Simulation summary

the CrPd4 (110) surface (space group No. 87) (12.9 Å thick film) was studied in hybrid DFT (HSE06) (remark: not the ground state), where its vacuum work function equals 4.77 eV.
Within DFT (PBEsol), a neutral vacant uranium site (VU) in a sheet of UNI (24-atom simulation cell) (remark: doubtful) is found to have a vacuum work function of 4.23 eV.
Within HISS, a (11-20) slab of Zr3O (thickness ≈ 11 Å, Sn substituted for the outermost Zr) (remark: doubtful: this k-mesh is coarse for a metal) is found to have a vacuum work function of 4.94 eV.
Within DFT (PBEsol), a (001) film of NiAu2Zn2 (about 11 Å thick (on the ordered crystal's own axes)) is found to have a vacuum work function of 4.49 eV.
the Ir2Sn3 (010) surface (space group No. 15) (12.0 Å thick film) was studied in r2SCAN+rVV10, where its vacuum work function equals 4.33 eV.
the Y2CoZn (110) surface (space group No. 123) (7.2 Å thick film) was studied in DFT (r2SCAN) (remark: doubtful), where its vacuum work function equals 3.44 eV.
the AlB2-type ScZn2 (11-20) surface (8.6 Å thick film) was studied in r2SCAN+rVV10, where its vacuum work function equals 4.38 eV.
the Y6In2C (111) surface (space group No. 225) (16.8 Å thick film) was studied in r2SCAN+D3(BJ)-ATM+SOC, where its vacuum work function equals 3.64 eV.
A substitutional antimony impurity at the selenium site (SbSe) (next to 3 Ta) in a sheet of TaMoSe4 (1-in-24 replacement) was studied in SG4, where its vacuum work function equals 5.14 eV.
Within DFT (r2SCAN), a (001) slab of PdAu2Cu2Zn2 (thickness ≈ 12 Å, indices referred to the ordered cell, In substituted for the outermost Au) is found to have a vacuum work function of 4.36 eV.
the Y5SiSe5 (100) surface (space group No. 12) (12.1 Å thick film) was studied in r2SCAN+SOC, where its vacuum work function equals 3.32 eV.
Within r2SCAN+SOC, the (100) surface of ZrIn3 (space group I4/mmm) (6.3 Å film) is found to have a vacuum work function of 4.13 eV.
The (100) surface of LaYBC2 (space group I4mm) (9.4 Å film) was studied in HSE12 (remark: doubtful: the cell's symmetry or starting geometry may have kept it from a lower structure), where its vacuum work function equals 3.80 eV.
the CaNiAl (010) surface (space group No. 57) (7.5 Å thick film) was studied in hybrid DFT (HSE06), where its vacuum work function equals 2.91 eV.
the Ta3Mo (100) surface (space group No. 129) (9.7 Å thick film) was studied in hybrid DFT (HSE06), where its vacuum work function equals 3.78 eV.
the La3Cu4P4O2 (101) surface (space group No. 139) (3.9 Å thick film) was studied in N12 (remark: doubtful), where its vacuum work function equals 4.08 eV.
the Sc5SiS5 (100) surface (space group No. 12) (11.0 Å thick film) was studied in BEEF-vdW, where its vacuum work function equals 4.03 eV.
the Sc2Cu2In (100) surface (space group No. 127) (14.3 Å thick film) was studied in r2SCAN+D3(BJ)+SOC, where its vacuum work function equals 3.42 eV.
The (100) surface of ScAlGe (space group P4/nmm) (11.6 Å film) was studied in hybrid DFT (HSE06), where its vacuum work function equals 3.90 eV.
the Y4AlCl5 (010) surface (space group No. 12) (7.5 Å thick film) was studied in DFT (PBEsol), where its vacuum work function equals 3.09 eV.
Within r2SCAN+SOC, the BaAsF (001) surface (space group No. 63) (8.7 Å thick film) is found to have a vacuum work function of 3.00 eV.
the Pt2Ni3 (101) surface (space group No. 139) (7.9 Å thick film) was studied in hybrid DFT (HSE06), where its vacuum work function equals 4.57 eV.
the CoNiInSb (001) surface (space group No. 4) (15.3 Å thick film) was studied in hybrid DFT (HSE06), where its vacuum work function equals 4.09 eV.
the CaScCu2Ge2 (11-20) surface (space group No. 164) (6.3 Å thick film) was studied in hybrid DFT (HSE06), where its vacuum work function equals 4.24 eV.